Task: estimate the rev-vdW-DF2 result for CHCHCHCHCHC* on mixed Ru/Si-terminated RuSi(110) (CsCl structure) (remark: this method missed its lab check).
Answer: reaction energy of formation from gaseous CH4 and gaseous H2 7.17 eV

Q: What does HSE06 hybrid DFT give for the complex formed by hafnium-site aluminum and interstitial fluorine (Al_Hf–F_i) in baddeleyite-type HfO2 (charge -1, spin 1/2, about C1 symmetry, nucleus: Al with 5 O at 1.83 to 2.13 Å, part of the defect, 3.58 Å from the atom with the most spin) (remark: this charge is never the stable one)?
A: The ²⁷Al quadrupolar coupling constant is 7.03 MHz, the η is 0.34 and the spin-up minus spin-down electron count in the atom's Voronoi cell is 0.000 electrons.

Q: What does PBEsol + Boltzmann transport with a constant mean free path give for YNi2B2C [I4/mmm] (r2SCAN structure) (remark: the same calculation in r2SCAN missed its lab check)?
A: The apparent carrier concentration from the magnitude of the mean Hall coefficient at 295 K is 2.35 ×10²² cm⁻³ and the μ_Hall/ℓ (T = 295 K, MFP ℓ in nm) is 2.64 cm²/Vs.

Q: What does r2SCAN+rVV10 with HSE06 band edges give for molybdenum-site zirconium (ZrMo) in 2H-MoSe2 (remark: less sure for a partly filled d or f shell; a lower state may be missing)?
A: The (0/-1) CTL above the VBM is 0.33 eV and the (0/-1) CTL below the CBM is 1.06 eV.

Task: estimate the PBEsol (partly with r2SCAN force constants) + T-matrix and Boltzmann transport result for carbon-site platinum (PtC) in 3C-SiC (q = +1, S = 1/2, no scattering by free electrons or holes) (remark: the same calculation in r2SCAN missed its lab check on dopants that give free carriers; the defect's scattering is probably a little low; leaves out scattering by the defect's spin or reorientation; rough, as it's largely extrapolated to long waves; from a small supercell, whose images affect the defect strongly; rough, as it relaxed to another structure than r2SCAN's; that move may be an artifact of one k-point; rough, as its distortion may be an artifact of one k-point).
Answer: κ_ph (T = 300 K, n_def = 1 × 10²¹ cm⁻³) 33.5 W/m·K

Q: What does PBEsol on rescaled r2SCAN geometries give for a freestanding 0.77-nm-thick (100)-oriented thin film of NiSi [#62] (conduction along [001] at 300 K, slab of 12 atomic layers cleaved to leave Si 0.87 Å above the underlying Ni plane on each face, ordered array of 5.4 O adatoms per nm² on the upper face) (remark: not checked against measurements)?
A: The ballistic conductance per unit width at E − E_F = -0.2 eV is 2.90 G₀/nm, the ballistic conductance per unit width at E − E_F = -0.1 eV is 3.44 G₀/nm, the ballistic conductance per unit width at E − E_F = +0.1 eV is 3.07 G₀/nm and the ballistic conductance per unit width at E − E_F = +0.2 eV is 3.17 G₀/nm.

Task: estimate the ωB97M-V/C-PCM//B3LYP-D4 result for the aqueous reaction of HF with SiF3–NHSi(OH)3 (a molecular model of silicon nitride) to cleave the Si–N linkage (3 additional explicit water molecules, 1 M etchant, associative mechanism) (remark: this method missed its lab check).
Answer: Gibbs free energy of association of the separated reactants into the reactant complex at 25 °C 23.7 kJ/mol, activation free energy ΔG‡ from the isolated reactants to TS1 at 25 °C (H transfer with formation of the Si-F bond) 34.5 kJ/mol, relative free energy ΔG of the adduct IM1 at 25 °C (separated reactants taken as zero) 5.9 kJ/mol, Gibbs free energy change from the isolated reactants to the second transition state (hydrogen transfer) at 25 °C 13.9 kJ/mol, ΔG of the second intermediate vs. separated reactants (adduct, 25 °C) -22.0 kJ/mol and ΔG‡ for Si-O bond formation via TS3 measured from the separated reactants at 25 °C -15.0 kJ/mol

Task: estimate the scalar-relativistic r2SCAN result for an isolated pair of neutral H and Kr atoms (lowest electronic state found).
Answer: ε_HOMO(R = 2 Å) -5.98 eV, ε_HOMO(R = 2.2 Å) -6.63 eV, ε_HOMO(R = 2.4 Å) -7.12 eV and ε_HOMO(R = 2.6 Å) -7.47 eV

Q: What does LAK on r2SCAN geometries give for a Ga atom (neighbours O at 1.79, 1.81 and 1.85 Å; H at 1.69 Å; nearest metal Ga at 3.02 Å; 1.69 Å from the defect) at an O vacancy holding one H (charge -1; as H on metal; the missing O was bonded to 2 Ga and 1 Zn; nearest metals Ga at 1.7 Å, Ga at 1.8 Å, Zn at 3.1 Å, Zn at 3.3 Å and In at 3.4 Å) in a-InGaZnO4 (low density, 5.24 g/cc) (remark: such values missed their lab check; a learned potential made the glass; metals trap two of the electrons, and in HSE06 such forms are almost never as stable as charge +1)?
A: The ⁷¹Ga QCC (C_Q) is -15.3 MHz and the quadrupole asymmetry parameter η is 0.73.

Q: What does DD-RSH-CAM give for cerium-site indium (InCe) in ceria (CeO2) (remark: r2SCAN misplaces the host's 4f levels; this method missed its lab check)?
A: The (+2/+1) CTL above the VBM is 1.45 eV, the (+2/+1) CTL below the CBM is 3.68 eV, the (+1/-1) CTL above the VBM is 1.91 eV and the (+1/-1) CTL below the CBM is 3.22 eV.

Task: estimate the transition-state theory on HSE06-D3(BJ)//r2SCAN+rVV10 result for the reaction O-Ru(EtCp)* + H2O → O-Ru(OH)* + EtCpH (co-reactant's ligand exchange; following O-H* + Ru(EtCp)(dmpd) → O-Ru(EtCp)* + Hdmpd; the grafted Ru is bonded to one O and one OH of the surface; dmpd = 2,4-dimethylpentadienyl) on α-cristobalite SiO2(101) with 4.9 single silanols per nm² (1.63 nm² cell) (remark: r2SCAN+rVV10 missed its lab check on barriers; a lower path may exist; a spin crossing wasn't calculated; the products lie above the transition state).
Answer: base-10 logarithm of the per-site rate (s⁻¹, per free site) of barrier crossing from the gas at 1 Torr and 100 °C -3.4, base-10 logarithm of the per-site rate (s⁻¹, per free site) of barrier crossing from the gas at 1 Torr and 200 °C -2.5, base-10 logarithm of the per-site rate (s⁻¹, per free site) of barrier crossing from the gas at 1 Torr and 300 °C -1.9, base-10 logarithm of the per-site rate (s⁻¹, per free site) of barrier crossing from the gas at 1 Torr and 400 °C -1.5, common logarithm of the rate constant in s⁻¹ for the adsorbed reactant to cross the barrier at 100 °C -3.0 and common logarithm of the rate constant in s⁻¹ for the adsorbed reactant to cross the barrier at 200 °C 0.1

Q: What does CCSD(T)//PBE0-D3(BJ) give for the gas-phase reaction Al(MeCp)Cl2 → Al(MeCp)Cl + Cl (remark: not checked against measurements)?
A: The ΔH_r(T = 298 K) is 469.8 kJ/mol.

Q: What does TASK on r2SCAN geometries give for P-4m2 Si3Ge with 2.5×10²⁰ Sb atoms/cm³ occupying 2.08% of the Ge positions (non-SOC calculation, ordered alloy host at its undoped r2SCAN lattice constants, periodic neutral impurity array) (remark: the same calculation in HSE06 missed its lab check; the sampled k-points may miss some valleys)?
A: The E_F − E_VBM is 1.009 eV, the optical m* for n-type carriers is 0.442 m_e and the unscreened Drude plasma energy is 0.886 eV.

Q: What does rev-vdW-DF2//r2SCAN+rVV10 give for the reaction MoCl5 → MoCl4* + Cl* at a full inhibitor layer of bis(dimethylamino)dimethylsilane (bound by SiMe2(NMe2)2 → SiC6H17N2* + ½ H2; 2.0 per nm²), less one molecule per cell, on clean Mo(110) surface (1.54 nm² periodic slab model) (remark: not checked against measurements; other bonds change too)?
A: The ΔE_rxn (separated reactants → adsorbed products) is -6.67 eV.

Q: What does rev-vdW-DF2//r2SCAN+rVV10 give for Sn(NMe2)4 adsorbed on Si0.5Ge0.5(100)-(2×1), with one H on each dimer atom (molecularly adsorbed at 0.82 per nm²) (remark: not checked against measurements; one random arrangement of the alloy; at best metastable, as a reacted form is lower in r2SCAN+rVV10)?
A: The electronic adsorption energy ΔE_ads, exothermic negative is -0.61 eV.

Task: estimate the r2SCAN+rVV10 result for gallium-doped tetragonal ZrO2 (space group P42/nmc) with Ga on 6.25% of its cation sites and compensating vacancies on 1.56% of its O sites (Zr30Ga2O63 SQS supercell, one configuration, matched to the polar phase's (001) plane at -2% biaxial strain, own lowest-energy orientation) (remark: this method missed its lab check).
Answer: orientationally averaged static dielectric constant, clamped cell 34.5, out-of-plane static dielectric constant (constant strain, c axis in plane) 43.8, lowest principal static κ at fixed strain 19.3, median principal value of the static relative permittivity tensor, constant strain 40.2 and largest principal low-frequency dielectric constant, clamped (fixed strain) 43.9